Simulation summary

wurtzite AlN (P63mc), B_Al–Be_Al complex, charge -1, atom: N with 1 B at 1.62 Å, 2 Al at 1.91 Å and 1 Be at 1.98 Å, 1.6 Å from the defect by DFT (r2SCAN) → Bader charge of N (ground state) -2.32 e, change in the Bader charge of N (from the perfect crystal) 0.08 e
beta-N4Si3, Hf_Si–P_Si complex, charge +1 by DFT (r2SCAN) → Bader charge of N (one atom 0.9 Å from the defect's centre) -2.10 e, Bader charge of N (one atom 2.2 Å from the defect's centre) -2.11 e, Bader charge of N (mean over 2 atoms 2.4 Å from the defect's centre) -2.24 e, Bader charge of Si (one atom 2.6 Å from the defect's centre) 3.09 e, Bader charge of N (one atom 3.0 Å from the defect's centre) -2.26 e, Bader charge of N (mean over 2 atoms 3.1 Å from the defect's centre) -2.11 e
wurtzite GaN (P63mc), Rh on Ga's site, charge +2 by DFT (r2SCAN) → Bader charge of N (mean over 3 atoms 1.9 Å from the defect's centre) -1.29 e, Bader charge of N (one atom 2.0 Å from the defect's centre) -1.31 e, Bader charge of N (one atom 3.2 Å from the defect's centre) -1.61 e, Bader charge of Ga (mean over 10 atoms 3.2 Å from the defect's centre) 1.61 e